formula; symmetry; system; theory; remark; result
Sn3Si5Ge8; Cm, No. 8; Cm-type order, 54% pairs of dissimilar atoms; revTPSS; doubtful: it includes the strain energy of another functional's geometry; formation enthalpy 0.06 eV/atom
LiBiV2O7; C2, No. 5; -; AM05; -; calculated Eg 2.39 eV
Zn4S3Se; P3m1, No. 156; +2% axial strain in the [11-20] direction; HSE06@PBE; -; calculated minimum direct band gap 2.642 eV
GaAl2As3; P-3m1, No. 164; -; r2SCAN meta-GGA; -; near-Fermi-level density of states (DOS, window half-width ≈ 0.4 eV) 0.368 states/eV per atom